Calculated properties

Compound, Symmetry, System, Functional, Remark, Result
FeZrF6, Immm, -, r²SCAN+U, -, enthalpy of formation -3.5 eV atom⁻¹
BaPdF4, I4/mcm, conduction electrons, HSE06 + SOC, -, "Seebeck coefficient (1e+18 cm⁻³ doping, 600 K) -724 uV/K; Seebeck coefficient (1e+19 cm⁻³ doping, 600 K) -526 uV/K; Seebeck coefficient (1e+20 cm⁻³ doping, 600 K) -329 uV/K; Seebeck coefficient (1e+21 cm⁻³ doping, 600 K) -144 uV/K"
Cs2Tb6N2Te7, C2/m, -, r²SCAN and r²SCAN+rVV10, -, maximum polar LO phonon wavenumber 591 cm^-1
Ge3N4 (germanium nitride), I-43d, -, r²SCAN, signs depend on the cell's orientation, piezoelectric matrix element d14 (strain-charge form) -1.5 pC/N
Sr4MnRuO8, Cmmm, -, r²SCAN+U, without LO-TO splitting, highest optical phonon frequency at Γ 762 cm^-1
LaY5N6, C2/m, -, r²SCAN, -, static ε_r 272
DyIr3B2, P6/mmm, -, r²SCAN + SOC, "The undoped crystal's own electrons and holes change the coefficient by 10 μV/K or more up to 10²¹ per cm³ at 300 K, up to 10²¹ at 600 K and up to 10²¹ at 900 K, and the second set's often at heavier doping and lower temperature too. Those values, of which some even have their sign reversed, hang on the overlap, and on giving electrons and holes the same relaxation time. r2SCAN can close a real gap. In the DFT code and without spin-orbit coupling, HSE06 gives these bands no gap", σ/τ at zero doping and T = 300 K 350 ×10¹⁸ per Ω m s; σ/τ at zero doping and T = 600 K 360 ×10¹⁸ per Ω m s; σ/τ at zero doping and T = 900 K 360 ×10¹⁸ per Ω m s
Sc2In4O9, P-3c1, hole carriers, r²SCAN + SOC, -, "Seebeck coefficient (1e+18 cm⁻³ doping, 600 K) 774 uV/K; Seebeck coefficient (1e+19 cm⁻³ doping, 600 K) 575 uV/K; Seebeck coefficient (1e+20 cm⁻³ doping, 600 K) 379 uV/K; Seebeck coefficient (1e+21 cm⁻³ doping, 600 K) 196 uV/K"
InTi4N2S, P-6m2, -, r²SCAN, -, (1/ρ)(dρ/dT) at 300 K 0.43 % per K; volume resistivity at 77 K 2.5 μΩ·cm; resistivity of a 8 nm nanowire along the most favorable of the three axes at 300 K 40 μΩ·cm; 300 K current-weighted mean free path of conduction electrons 4.9 nm; Drude scattering time τ at 300 K 11 fs; electron thermal conductivity k_e at 300 K (WF law) 22 W/mK
Ba3Ga3NbSi2O14, P321, electrons, r²SCAN + SOC, -, "Seebeck coefficient (1e+18 cm⁻³ doping, 600 K) -701 uV/K; Seebeck coefficient (1e+19 cm⁻³ doping, 600 K) -503 uV/K; Seebeck coefficient (1e+20 cm⁻³ doping, 600 K) -307 uV/K; Seebeck coefficient (1e+21 cm⁻³ doping, 600 K) -124 uV/K"
K2PdH4, I4/mmm, hole carriers, HSE06 + SOC, "The holes are so heavy that they may hop rather than move in bands, which the calculation assumes", "Seebeck coefficient (1e+18 cm⁻³ doping, 900 K) 849 uV/K; Seebeck coefficient (1e+19 cm⁻³ doping, 900 K) 651 uV/K; Seebeck coefficient (1e+20 cm⁻³ doping, 900 K) 452 uV/K; Seebeck coefficient (1e+21 cm⁻³ doping, 900 K) 252 uV/K"
Bi3SbSe3, P21/m, -, r²SCAN+rVV10, has imaginary modes; without LO-TO splitting, highest optical phonon frequency at Γ 177 cm^-1
BiGaO3, R3c, conduction electrons, HSE06 + SOC, -, "Seebeck coefficient (1e+18 cm⁻³ doping, 300 K) -538 uV/K; Seebeck coefficient (1e+19 cm⁻³ doping, 300 K) -342 uV/K; Seebeck coefficient (1e+20 cm⁻³ doping, 300 K) -158 uV/K; Seebeck coefficient (1e+21 cm⁻³ doping, 300 K) -43 uV/K"
Hf2Ni, I4/mcm, -, r²SCAN, -, rms thermal displacement of Hf atoms parallel to c at 298 K 0.079 angstrom; Hf RMS displacement ⊥ c at 298 K 0.086 angstrom; rms thermal displacement of Ni atoms parallel to c at 298 K 0.081 angstrom; Ni RMS displacement ⊥ c at 298 K 0.088 angstrom
Ba2CaS3, P-3m1, hole carriers, r²SCAN + SOC, -, "Seebeck coefficient (1e+18 cm⁻³ doping, 300 K) 520 uV/K; Seebeck coefficient (1e+19 cm⁻³ doping, 300 K) 329 uV/K; Seebeck coefficient (1e+20 cm⁻³ doping, 300 K) 175 uV/K; Seebeck coefficient (1e+21 cm⁻³ doping, 300 K) 76 uV/K"
Rb2Pb(SeO4)2, R-3m, conduction electrons, r²SCAN + SOC, -, (PF/τ)_max (300 K) 4.9 ×10¹⁰ W/(m K² s); (PF/τ)_max (600 K) 10 ×10¹⁰ W/(m K² s); (PF/τ)_max (900 K) 13 ×10¹⁰ W/(m K² s)
CaMg30VO32, P4/mmm, at 300 K, r²SCAN+U, -, 3rd-order/2nd-order force ratio in percent for thermal displacements with classical statistics 12; percentage of the inverse lifetime of heat-carrying phonons due to four-phonon collisions 3
TaB, Cmcm, -, r²SCAN + SOC, "The undoped crystal's own electrons and holes change the coefficient by 10 μV/K or more up to 10²¹ per cm³ at 300 K, up to 10²¹ at 600 K and up to 10²¹ at 900 K, and the second set's often at heavier doping and lower temperature too. Those values, of which some even have their sign reversed, hang on the overlap, and on giving electrons and holes the same relaxation time. r2SCAN can close a real gap. HSE06 gives these bands no gap", intrinsic c-axis conductivity normalised by the relaxation time τ at 300 K 470 ×10¹⁸ per Ω m s; intrinsic c-axis conductivity normalised by the relaxation time τ at 600 K 460 ×10¹⁸ per Ω m s; intrinsic c-axis conductivity normalised by the relaxation time τ at 900 K 460 ×10¹⁸ per Ω m s
Ru4RhAl5, P4/mmm, -, r²SCAN, -, λ_e-ph 0.35; proportion of the total e-ph coupling strength λ carried by the three lowest-lying branches 34 %; SC transition temperature (Tc) 0.12 K; anisotropic superconducting transition temperature 0.20 K; superconducting transition temperature from the McMillan formula 0.14 K; critical temperature T_c estimated with the Allen–Dynes equation 0.14 K
SrLa5F17, P1, -, r²SCAN, -, high-frequency dielectric constant 2.63; ionic contribution to the dielectric constant 11.4; optical refractive index 1.62; linear birefringence 0.009; normal-incidence reflectance below the band gap 0.056; electronic polarisability 27.7 Å³ per formula unit
Bi2NiO6, P42/mnm, at 600 K, r²SCAN+U, -, phonon thermal conductivity in the a direction inside one 100 nm grain 3.8 W/mK; b-axis lattice thermal conductivity of a single 100 nm grain 3.8 W/mK; intragrain lattice thermal conductivity along c for a grain size of 100 nm 3.5 W/mK
Sc10Ge3Si3, P-62m, -, r²SCAN, -, (1/ρ)(dρ/dT) at 300 K 0.38 % per K; volume resistivity at 77 K 12 μΩ·cm; resistivity of a 8 nm nanowire along the most favorable of the three axes at 300 K 120 μΩ·cm; 300 K current-weighted mean free path of conduction electrons 4.2 nm; Drude scattering time τ at 300 K 18 fs; electron thermal conductivity k_e at 300 K (WF law) 8.0 W/mK
cubic pyrochlore silver antimonate, -, conduction electrons, HSE06 + SOC, -, (PF/τ)_max (300 K) 2.1 ×10¹⁰ W/(m K² s); (PF/τ)_max (600 K) 5.9 ×10¹⁰ W/(m K² s); (PF/τ)_max (900 K) 11 ×10¹⁰ W/(m K² s)
half-Heusler TaRhSn, -, hole carriers, r²SCAN + SOC, "The undoped crystal's own electrons and holes change the coefficient by 10 μV/K or more up to 10¹⁸ per cm³ at 900 K, and the second set's often at heavier doping and lower temperature too. Those values hang on the gap, and on giving electrons and holes the same relaxation time. HSE06 gives these bands a gap of 1.45 eV", "Seebeck coefficient (1e+18 cm⁻³ doping, 300 K) 639 uV/K; Seebeck coefficient (1e+19 cm⁻³ doping, 300 K) 444 uV/K; Seebeck coefficient (1e+20 cm⁻³ doping, 300 K) 267 uV/K; Seebeck coefficient (1e+21 cm⁻³ doping, 300 K) 142 uV/K"